Computed values

- NO adsorbed on ethylbenzene-precovered Ru(0001) (1.3 PhEt/nm²), 1.59 nm² cell, PhEt: ethylbenzene: rev-vdW-DF2 (remark: this method missed its lab check on clean surfaces) adsorption energy (negative if bound) -2.95 eV
- MeC(NMe)2 adsorbed on the Al/Sc-terminated Al$_3$Sc(111) surface, 2.03 nm² cell, Me-amd: N,N'-dimethylacetamidinate: r2SCAN+rVV10//rev-vdW-DF2 (remark: not checked against measurements) mean formation energy per adsorbate (3.4 per nm², against CH4(g), NH3(g) and H2(g)) 3.72 eV, mean formation energy per adsorbate (3.9 per nm², against CH4(g), NH3(g) and H2(g)) 4.05 eV
- TaI4 [P-1]: r2SCAN+rVV10//rev-vdW-DF2 (remark: not checked against measurements) harmonic enthalpy of formation at 298 K (from solid Ta and I2 gas at 1 bar) -0.828 eV/atom
- dissociative electron ionisation of an isolated SiFClBr$_2$ molecule giving neutral SiClBr$_2$, F⁺ and 2 outgoing electrons: PBE0-D3(BJ)//ωB97X-D3(BJ) (remark: not checked against measurements) thermochemical threshold energy at 0 K 23.62 eV